Calculated properties

Ni$_{5}$PdCu$_{2}$ (#139) was studied in PET-OMat-S (machine-learned potential), where its bulk modulus B$_{0}$ equals 181 GPa.
HgZn$_{2}$Te$_{3}$ (#156) was studied in Stillinger-Weber (force field), where its bulk modulus B$_{0}$ equals 49 GPa.
ZrNiCuIn (F-43m) was studied in HSEsol, where its bulk modulus B$_{0}$ equals 150 GPa.
Within DFT (PBEsol), Nb5Zn (Cmmm) is found to have a bulk modulus B$_{0}$ of 174 GPa.
Within hybrid DFT (HSE06), PdCd$_{2}$ (#164) is found to have a bulk modulus B$_{0}$ of 71 GPa.
Y$_{2}$Ni$_{2}$GeSi (#187) was studied in DFT-LDA, where its bulk modulus B$_{0}$ equals 112 GPa.
Within SevenNet-0 (machine-learned potential), Rb$_{2}$ZrF$_{4}$Cl$_{2}$ (#12) is found to have a bulk modulus B$_{0}$ of 14 GPa.
Within DFT (PBEsol), NaCaCdBi (#216) is found to have a bulk modulus B$_{0}$ of 32 GPa.
Within SevenNet-l3i5 (machine-learned potential), SrZnO$_{2}$ (strontium zincate) (#123) is found to have a bulk modulus B$_{0}$ of 97 GPa.
Within DFT (PBEsol), TaRuAl (#189) is found to have a bulk modulus B$_{0}$ of 216 GPa.
Within MACE-MPA-0 (machine-learned potential), SrRhP (#187) is found to have a bulk modulus B$_{0}$ of 88 GPa.
Sc$_{5}$FePo$_{6}$ (#162) was studied in DFT (PBEsol) (remark: not the ground state), where its bulk modulus B$_{0}$ equals 60 GPa.
V2MoP3 (R32) was studied in PET-OMAD-S (machine-learned potential), where its bulk modulus B$_{0}$ equals 192 GPa.
ordered W$_{0.5}$Mo$_{0.5}$Si (#44) was studied in SevenNet-l3i5 (machine-learned potential), where its bulk modulus B$_{0}$ equals 217 GPa.
Within DFT (r2SCAN), V$_{2}$W (#12) is found to have a bulk modulus B$_{0}$ of 232 GPa.
Within PET-OMat-S (machine-learned potential), NaAgHgSiSeTe$_{3}$ (#1) is found to have a bulk modulus B$_{0}$ of 16 GPa.
Within DFT (PBEsol), KLaIn$_{2}$I$_{5}$Cl (#1) is found to have a bulk modulus B$_{0}$ of 11 GPa.
Mg$_{2}$HgZn$_{3}$Se$_{6}$ (#156) was studied in DFT (PBEsol), where its bulk modulus B$_{0}$ equals 55 GPa.
Gd2Co2Si3Ge3 (C2) was studied in DFT (r2SCAN), where its bulk modulus B$_{0}$ equals 117 GPa.
Cu$_{2}$HgSiS$_{4}$ (#121) was studied in DFT-LDA, where its bulk modulus B$_{0}$ equals 94 GPa.
Within PET-MAD-S 1.6+D3(BJ) (machine-learned potential), Bi2STeF2 (P3m1) is found to have a bulk modulus B$_{0}$ of 37 GPa.
BeGeSb$_{2}$ (#122) was studied in DFT (PBEsol), where its bulk modulus B$_{0}$ equals 58 GPa.
Within DFT (PBEsol), CsLiSnBr6 (P312) is found to have a bulk modulus B$_{0}$ of 12 GPa.
MgScZnGa (#47) was studied in PET-OMat-S (machine-learned potential), where its bulk modulus B$_{0}$ equals 65 GPa.